Computed values

crystal; case; method; dopant acceptor level above the VBM [eV]
Zn2SiO4-IV; Li at the Zn position; r2SCAN, against HSE06's band edges; 1.46